Calculated properties

Within HSE06, a (101̄1)-oriented surface of rhombohedral Ga₄Mn₃ in No. 166 (t_film = 10.6 Å) is found to have a DOS within ~0.2 eV of EF of 0.315 states/eV per atom, a spin polarisation of the electronic states near the Fermi level of -4.36 % and a largest atomic spin magnetic moment of 4.282 Bohr magnetons.

A (110)-oriented surface of cubic InCuRhZr in No. 216 (t_film = 6.8 Å) was studied in r²SCAN+D3(BJ), where its DOS within ~0.2 eV of EF equals 0.622 states/eV per atom.

Within r2SCAN, a (100)-oriented surface of tetragonal Co₂MgB₂ in No. 139 (t_film = 5.1 Å) is found to have a DOS within ~0.2 eV of EF of 0.427 states/eV per atom.

A (100)-oriented surface of tetragonal GaScY in No. 129 (t_film = 12.7 Å) was studied in PBEsol, where its DOS within ~0.2 eV of EF equals 1.490 states/eV per atom.